[r2SCAN+U+rVV10] Ge2Te3 [#162]: magnetic moment per atom = 0.00 μ_B/atom
[DFT (r2SCAN)] CuNiSbS3 [#19], temperature: 600, carriers: electrons, doping: 19: AMSET electron mobility along the second-best axis at 600 K = 8 cm² V⁻¹ s⁻¹, fraction of electron scattering due to polar phonons in the pure crystal at 600 K = 91 %, polar optical phonon scattering rate of electrons in the pure crystal at 600 K = 118.2 per ps, μe (n = 10¹⁹ cm⁻³, 600 K, AMSET) = 8 cm² V⁻¹ s⁻¹, AMSET n-type conductivity at 600 K for n = 10¹⁹ cm⁻³ = 12 S/cm, n-type PF_max at 600 K (AMSET, best axis) = 26.0 μW/(cm K²)
[DFT (r2SCAN)] La3Mn4Sn4 (0 1 3) surface [#71]: surface formation energy = 1.04 J/m²
[DFT (r2SCAN)] ZnMnCr4S8 [#216]: computed minimum direct band gap = 0.99 eV
[r2SCAN+U] Mn3O2F4 [#136]: magnetic moment per atom = 0.00 μ_B/atom
[DFT (r2SCAN)] ZrFe4Al8 [#139]: computed bandgap = 0.00 eV
[r2SCAN+rVV10] ScInS3 [I41/amd]: rigidity modulus = 24 GPa, Young's modulus = 64 GPa
[HSE06, on the structure from r2SCAN] tetragonal CsN3 [I4/mcm]: ε∞ (HSE06) = 2.52